Compound; Space group; Case; Functional; Remark; Result
ZnTa2O6; P42/mnm; -; MACE-MPA-0 (machine-learned potential); -; "elastic stiffness coefficient c44 75.51 GPa; Poisson's ratio ν_H in the Hill approximation 0.301; longitudinal sound speed in the polycrystalline material 6.005 km s⁻¹; polycrystalline transverse sound velocity 3.206 km s⁻¹; θ_D from elastic constants 467.1 K"
As3 P1 S12 Zr2; Pm; -; r2SCAN+rVV10; doubtful; hole effective mass (harmonic mean over directions) 0.854 m_0
B2 N1 P1; P3m1; under uniaxial strain of +0.5% in the [1-100] direction; GFN1-xTB (tight binding); -; calculated E_g^dir 1.103 eV
Al1 Ce1 Sn1; I41md; ε_biax = -2.4% in the (001) plane, all other strains zero; DFT (PBEsol); -; "mean nearest-neighbour (NN) spacing 2.775 Å; shortest Ce nearest-neighbour distance 3.260 Å; maximum distance from Ce to its first-shell neighbors 3.413 Å"
Co1 Cr1 Ge2; P21; -; PET-OMat-S (machine-learned potential); -; frequency of the lowest Γ-point optical mode (negative values denote imaginary frequencies) 110.2 1/cm
In1 N4 Sc2 Y1; I4/mmm; -; DFT (PBE); -; "Voigt–Reuss–Hill shear modulus 113.4 GPa; isotropic Young's modulus in the Voigt–Reuss–Hill (VRH) scheme 279.7 GPa; elastic stiffness coefficient c11 307.1 GPa; elastic stiffness coefficient c12 97.41 GPa; elastic stiffness coefficient c13 115.1 GPa"
S1 Se1 Zr1; P3m1; -; DFT-LDA; -; atomic volume 22.4 Å³/atom
Co1 Fe2 Ni4 Pt1; Pmmm; -; DFT (PBEsol); -; maximum distance from Pt to its first-shell neighbors 2.583 Å
Ba1 O6 Sr1 Ti2; P4/mmm; under uniaxial strain of +0.5% in the [001] direction; DFT (PBEsol); doubtful; hole effective mass (harmonic mean over directions) 1.151 m_0
Ba1 Ca1 O6 Ti2; P4/mmm; under biaxial strain of +1.5% in the (110) plane; DFT (PBE); -; electron effective mass m* 0.60 m_0
Cl1 Li4 P1; R-3m; under biaxial strain of +2% in the (0001) plane; DFT-LDA; -; electron effective mass m* 0.31 m_0
Al3PAs2; P3m1; -; DFT (PBEsol); -; static dielectric constant ε_0 11.2